First-principles data

HISS predicts that MnFe$_2$Ni$_2$Ir$_7$ (space group Cmm2) has a density of states within about 0.4 eV of the Fermi level of 0.427 states/eV per atom, a spin polarisation near the Fermi level of 1.19 % and a largest spin moment on one atom of 4.230 μB.
PBEsol predicts that Zr$_3$Ru$_3$Si$_2$Ge (space group P$\bar{6}$2c) has a density of states within about 0.4 eV of the Fermi level of 0.499 states/eV per atom, a highest zone-centre vibration of the computed cell of 418.4 cm⁻¹ and an energy relative to the P-62m order with 50% unlike pairs of -52.05 meV/atom.
WC predicts that Sc$_4$Ni$_6$SiGe (space group P$\bar{3}$m1) (uniaxial strain ε = +1.6% along [11$\bar{2}$0]) has a density of states within about 0.4 eV of the Fermi level of 0.641 states/eV per atom.
r²SCAN+rVV10 gives TiV$_3$Si$_2$C$_6$ (space group P3m1) (same cell size and shape as TiMo$_3$Si$_2$C$_6$) (remark: doubtful: the average over energy may be far from the value at the Fermi level itself, and can even change the other way) a density of states within about 0.4 eV of the Fermi level of 0.419 states/eV per atom.
rev-vdW-DF2 predicts that InBi$_2$Te$_4$ (space group R$\bar{3}$m) (R$\bar{3}$m ordering, 40% unlike pairs) has a density of states within about 0.4 eV of the Fermi level of 0.331 states/eV per atom.
TASK predicts that InAl3As4 (space group Pmmm) has a density of states within about 0.4 eV of the Fermi level of 0.324 states/eV per atom.
PBEsol predicts that Cu2SiTe3 (space group Cm) has a density of states within about 0.4 eV of the Fermi level of 0.340 states/eV per atom.
LDA gives ordered Sn$_{1.5}$Si$_{2.5}$Pb$_3$ (space group R3m) a density of states within about 0.4 eV of the Fermi level of 0.241 states/eV per atom.
PBEsol predicts that La4Bi3Te (space group P2/c) (+1% biaxial strain in the (100) plane, other dimensions held) has a density of states within about 0.4 eV of the Fermi level of 0.375 states/eV per atom, an energy relative to the unstrained cell of 2.584 meV/atom and a mean in-plane stress, positive in tension of 1.163 GPa.
r2SCAN predicts that Ti2FePd9 (space group P4/mmm) (+3% shear strain between [001] and [100]) has a density of states within about 0.4 eV of the Fermi level of 0.477 states/eV per atom, a spin polarisation near the Fermi level of -18.88 % and a largest spin moment on one atom of 3.565 μB.
rev-vdW-DF2 predicts that Cr$_2$NiAu (space group P4/mmm) has a density of states within about 0.4 eV of the Fermi level of 1.068 states/eV per atom and a largest spin moment on one atom of 2.100 μB.
HSE06 predicts that MgCdRh8Zn4Si2 (space group I4/mmm) (+1.5% shear strain between [001] and [100]) has a density of states within about 0.4 eV of the Fermi level of 0.249 states/eV per atom, an energy relative to the unstrained cell of 0.995 meV/atom and a shear stress of 1.540 GPa.
PBEsol gives PbRuO$_3$ (space group P6$_3$/mmc) a density of states within about 0.4 eV of the Fermi level of 0.653 states/eV per atom.
LDA gives In$_6$GaN$_2$Sb$_5$ (space group R3m) a density of states within about 0.4 eV of the Fermi level of 0.177 states/eV per atom.
PBEsol predicts that CaUSi$_4$ (space group Pmma) (remark: not the ground state) has a density of states within about 0.4 eV of the Fermi level of 1.139 states/eV per atom, a spin polarisation near the Fermi level of 31.55 % and a largest spin moment on one atom of 1.200 μB.
r2SCAN predicts that CoCuO$_4$ (space group I4$_1$md) (pressurized to 8 GPa) has a density of states within about 0.4 eV of the Fermi level of 0.500 states/eV per atom, a spin polarisation near the Fermi level of -40.87 % and a largest spin moment on one atom of 0.887 μB.